Simulation summary

HSE06 on r²SCAN geometries run on a-InGaZnO4 (low density, 5.24 g/cc), O atom (bonded to 2 In and 1 Ga; 2.98 Å from the defect) at interstitial H (charge -1; as H on metal; nearest metals Zn at 1.8 Å, In at 1.9 Å, In at 2.8 Å, Ga at 2.8 Å and In at 3.1 Å) (remark: such values missed their lab check; a learned potential made the glass; usually not the lowest form at this charge) finished: ¹⁷O quadrupole coupling C_Q (eQV_zz/h) = 4.87 MHz